First-principles data

crystal, system, method, remark, initial-state O 1s binding-energy shift (relative to its element's mean in the defect-free film) [eV], initial-state O 1s binding-energy shift (relative to the same atom without the defect) [eV]
low-density amorphous InGaZnO4 (5.24 g/cm³), "O atom (bonded to 1 In and 2 Ga; 3.59 Å from the defect) at interstitial H (charge -1; as a hydroxyl; nearest metals Ga at 2.3 Å, Zn at 2.6 Å, Ga at 2.7 Å, Ga at 3.0 Å and In at 3.6 Å)", DFT (r2SCAN), "not checked against measurements; a learned potential made the glass; metals trap two of the electrons, and in HSE06 such forms are almost never as stable as charge +1; without the cell's charged background, about 0.2 eV higher per unit of positive charge; with the core hole its sign may differ", 0.11, -0.06
amorphous In-Ga-Zn-O (In:Ga:Zn = 2:1:1), "O atom (bonded to 1 In, 1 Ga and 1 Zn; 3.79 Å from the defect) at interstitial H (charge -1; as H on metal; nearest metals Ga at 1.8 Å, In at 2.0 Å, Zn at 2.5 Å, In at 3.1 Å and Ga at 3.2 Å)", DFT (r2SCAN), "not checked against measurements; a learned potential made the glass; usually not the lowest form at this charge; without the cell's charged background, about 0.2 eV higher per unit of positive charge; with the core hole its sign may differ", -0.28, 0.01